lithium oxide (Li2O) (Pnma) by r2SCAN → shear elastic modulus 51 GPa, Young modulus 126 GPa; vs measured: Li2O (Fm-3m): Young's modulus = 140 GPa (ceramic)
W2Ge (P4/nmm) by r2SCAN → density ρ 15.83 g/cm³, formation energy with respect to competing phases 83 meV per atom, atomization energy per atom 6.52 eV/atom, total density of states (TDOS) at EF 0.25 per eV per atom
TiSiO4 (I41/a) by r2SCAN → volume per atom 8.9 Å³/atom
Fe3Ni (P4/mmm), (110) surface by r2SCAN → surface formation energy 2.58 J m-2